Simulation summary

MACE-MPA-0 (machine-learned potential) predicts that the Co-Ni-Pt-Cu compound Co4NiPt4Cu in #8 (at 3 GPa) has a volume of 13.1 Å³/atom.

r2SCAN meta-GGA predicts that La4Pd3Rh in P-1 (P1 order with 25% unlike pairs) has a formation energy of -0.85 eV/atom.